{"compound": "NaLiNbO2", "space_group": "P3m1, No. 156", "method": "DFT (PBE)", "density of states within about 0.2 eV of the Fermi level [states/eV per atom]": 0.356}